DFT results

[r2SCAN+rVV10] orthorhombic Cu₂SiSe₃ (No. 44): formation energy from the elements = -0.34 eV atom⁻¹
[r2SCAN+rVV10] hexagonal TlBi₂ (No. 191), (101̄2) face: surface energy σ = 0.47 J m⁻²
[HSE06+D3] TlBi2In3S9 (P21/m): volume = 22.8 Å³/atom
[r²SCAN] triclinic Lu₇NbSn₁₆ (No. 2): formation energy from the elements = -0.43 eV atom⁻¹